We ran r²SCAN+rVV10 on the reaction MoCp2H2 → MoH(C5H5)2* + H* (MoCp2H2 = bis(cyclopentadienyl)dihydridomolybdenum) on bare Co(0001) (0.84 nm² cell) (remark: not checked against measurements) and found that its ΔE_r for forming the adsorbed products from the non-interacting reactants, with the surface annealed is -2.10 eV.
We ran PBE0-D3(BJ)/SMD//B3LYP-D4 on hydrolysis of the Sn–O bond in the SnO2 cluster model Sn(OH)3-OSn(OH)3 by H2O in aqueous solution (no further explicit waters, etchant at 1 mol/L, hydrolysis) (remark: this method missed its lab check; includes the metal's uptake of water; the metal may hold too few waters; forms with a further bridge, which can be much lower, were left out) and found that its relative Gibbs energy of the pre-reactive complex (25 °C, separated reactants as zero) is -10.3 kJ mol⁻¹, its relative Gibbs free energy of the Sn–O cleavage TS at 25 °C (separated reactants = 0) is 22.4 kJ mol⁻¹ and its relative Gibbs energy of the post-reaction complex (25 °C, separated reactants as zero) is 14.2 kJ mol⁻¹.
When thermal ALD of TiSi on Si-terminated TiSi(210) (axes b < c < a) from TiI4, then SiH2I2 (doses: 10 Pa for 2 s then 100 Pa for 10 s, with 5 s purges) is calculated with a mean-field microkinetic model on r²SCAN+rVV10//rev-vdW-DF2 (worse than guessing on published processes) (remark: this model missed its lab check; some by-products' volatility is assumed; no growth of TiSi; that may be false, as this functional puts deposition too far uphill), the net Si loading per cycle at T = 400 °C is 0.00 atoms/nm² and the net Ti loading per cycle at T = 400 °C is 0.00 atoms/nm².
We ran ωB97M-V//ωB97X-D3(BJ) on gaseous SbH3 (name: antimony trihydride) (remark: not checked against measurements) and found that its ionization energy without geometry relaxation is 9.83 eV and its adiabatic IP is 9.27 eV.
We ran PBEsol on Ga-doped rocksalt Al0.67Sc0.33N with 8.33% of the cation sites substituted (stress-free, Al28Sc16Ga4N48 SQS supercell, one configuration) and found that its cell parameter a is 4.225 Å.
We ran HSE06-D3(BJ)//r²SCAN+rVV10 on the etch step (*N)2GeF2 + HF(g) + H2O(g) → (*N)GeF3···*NH + H2O(g) (HF adding across the Ge-N back bond, with H2O as the proton's relay; once the site has reacted with 1 HF; Ge in place of the reacting Si atom; the site also has a dative bond to *NH2) on (0001)-oriented β-Si3N4 covered by NH2 and NH species at respective areal densities of 6.0 and 6.0 per nm² (cell area 1.50 nm²) and found that its calculated E_g of the thin slab before reaction, surface states included is 4.49 eV, its vacuum-referenced highest occupied eigenvalue of the slab prior to the step is -5.33 eV, its vacuum-referenced lowest unoccupied eigenvalue of the slab prior to the step is -0.84 eV, its calculated electronic gap of the thin slab model at the TS geometry, counting surface states is 4.81 eV, its calculated E_g (thin slab with surface states, after the step, any gaseous product desorbed) is 4.65 eV and its vacuum-aligned highest occupied level of the product slab, free of gaseous products is -5.52 eV.
When an O atom (bonded to 1 In and 3 Zn at 1.92 to 2.12 Å) in underdense amorphous InGaZnO4 of density 5.53 g/cm³ (quenched sample no. 3, free of defects) is calculated with r²SCAN with semicore states (remark: such values missed their lab check; a learned potential made the glass; the sign means little, as η is near 1), the ¹⁷O NMR quadrupolar coupling parameter C_Q is 1.42 MHz.
When the band of the antisymmetric C-H stretch of CH3 bonded to Si (4 modes per cell) at the reacting site after the step O-H* + SiMe3Cl → O-SiMe2Cl* + CH4 on amorphous SiO2 with 4.1 OH per nm² (1.5 nm² cell) is calculated with r²SCAN+rVV10 (remark: such values missed their lab check in r2SCAN+rVV10; one small patch, and a learned potential made the glass; the product may have lower forms), the harmonic wavenumber of the lowest mode in the band is 3104 1/cm and the highest harmonic normal-mode frequency within the band is 3120 1/cm.
We ran rev-vdW-DF2 on Al(CH3CH(CH2)CH3)2Cl* → Al(CH3CH(CH2)CH3)Cl* + CH3CH(CH2)CH3* on the Al/Sc-terminated Al3Sc(111) surface and found that its length of the breaking Al-C bond in the transition state is 2.86 Å, its absolute value of the transition-state imaginary frequency, frozen slab is 106 1/cm, its net charge on the adsorbate at the saddle point (Bader partitioning) is -1.22 e and its ZPE correction to E_a,fwd is -0.02 eV.
When the reaction MoHCp(CO)2* → MoCp(CO)2* + H* on Mo(110) is calculated with optB88-vdW//rev-vdW-DF2 (remark: the same calculation in rev-vdW-DF2 missed its lab check), the E_TS − E_IS, with the adsorbed reactant as initial state is 0.06 eV.
When an ordered monolayer of the phosphonic acid C2H7O3P (R-PO(OH)2 → RPO3H* + H*, R = ethyl, H* on a surface anion) on clean (001) surface of monoclinic WO3 (Γ = 1.84 molecules nm⁻², 1/cell) is calculated with BEEF-vdW on rev-vdW-DF2 geometries (remark: not checked against measurements; protons moved, so the layer isn't quite the equation's product), the ΔE_rxn per molecule (vs uncoated surface + gas, negative if favourable) is -1.56 eV.
When an interface-adjacent O vacancy for o-Hf0.5Zr0.5O2(100) on a-SiO2 (interface 2 + 3.0 Å into o-Hf0.5Zr0.5O2, 2 hafnium + 1 zirconium neighbours) is calculated with TASK (remark: one site in one model; shallow levels aren't counted), the thermodynamically stable charge state at E_F = E_VBM of orthorhombic Hf0.5Zr0.5O2 is 2 e and the favoured charge state with the Fermi level at the conduction band edge of orthorhombic Hf0.5Zr0.5O2 is 0.00 e.